{"compound": "OZr3", "space_group": "R-3c", "system": "(11-23) face, a half layer of O termination above 3 Zr", "method": "r2SCAN", "surface energy [J/m2]": 1.82}
{"compound": "FInSe", "space_group": "C2/m", "system": "(100) face, Se termination above F", "method": "r2SCAN+rVV10", "surface energy [J/m2]": 0.14}
{"compound": "AgAlTe4Zn2", "space_group": "I-42m", "system": "(101) face, a half layer of Ag termination above Te", "method": "r2SCAN+rVV10", "surface energy [J/m2]": 0.50}
{"compound": "O8Ru3Sr2", "space_group": "C2/m", "system": "(100) face, Sr termination above 4 O", "method": "r2SCAN", "remark": "The ionisation energy lies outside the usual range, so it may be wrong", "surface energy [J/m2]": 0.91}
{"compound": "cubic dititanium carbide", "system": "(111) face, a half layer of C termination above 4 Ti", "method": "r2SCAN", "surface energy [J/m2]": 2.73}
{"compound": "double perovskite Ca2INaO6", "system": "(011) face, a half layer of Na termination above O", "method": "r2SCAN", "surface energy [J/m2]": 0.85}
{"compound": "Cu2HfIn", "space_group": "Fm-3m", "system": "(100) face, a half layer of Cu termination above HfIn", "method": "r2SCAN", "surface energy [J/m2]": 1.79}
{"compound": "Au4In", "space_group": "C2/m", "system": "(001) surface, ending in half a plane of In over Au", "method": "r2SCAN", "surface energy [J/m2]": 0.87}
{"compound": "CaLiSb", "space_group": "Pnma", "system": "(210) face, Sb termination above Ca", "method": "r2SCAN", "surface energy [J/m2]": 0.67}
{"compound": "Cu2Mg2Sb4Sr3", "space_group": "P-3m1", "system": "(10-11) face, Cu termination above Sb, Sr, Mg and Sb", "method": "r2SCAN+rVV10", "surface energy [J/m2]": 0.72}
{"compound": "Cu2Al3", "space_group": "P-3m1", "system": "(10-10) surface, ending in half a plane of Al over CuAl", "method": "r2SCAN", "surface energy [J/m2]": 1.20}
{"compound": "CuS2Y", "space_group": "Pnma", "system": "(101) face, S termination above Cu", "method": "r2SCAN", "surface energy [J/m2]": 0.55}
{"compound": "Ca4P2Te", "space_group": "I-42d", "system": "(110) face, a half layer of Ca termination above P, Ca, Te, Ca, P, 2 Ca and P", "method": "r2SCAN+rVV10", "surface energy [J/m2]": 1.02}
{"compound": "Au3Ca5", "space_group": "I4/mcm", "system": "(110) face, a half layer of Ca4Au2 termination above Au", "method": "r2SCAN", "surface energy [J/m2]": 0.78}
{"compound": "lead titanium oxide", "space_group": "P2_1/m", "system": "(001) face, O termination above O and Pb", "method": "r2SCAN", "surface energy [J/m2]": 0.65}
{"compound": "Y2Fe2B2C", "space_group": "C2/m", "system": "(20-1) surface, ending in B over Fe", "method": "r2SCAN", "surface energy [J/m2]": 2.08}